Q: What does RPBE give for NbTa6C7 (space group R-3m) (pressurized to 3 GPa)?
A: The N(E) within ~0.4 eV of EF is 0.306 states/eV per atom.

Task: estimate the WC result for Al2Pt9Ge (space group P-3m1).
Answer: N(E) within ~0.4 eV of EF 0.469 states/eV per atom

Task: estimate the PBEsol result for Nb6ZrN7 (space group R-3m).
Answer: N(E) within ~0.4 eV of EF 0.448 states/eV per atom

Q: What does r²SCAN give for Ta2N2PCl (space group Pc)?
A: The N(E) within ~0.4 eV of EF is 0.255 states/eV per atom.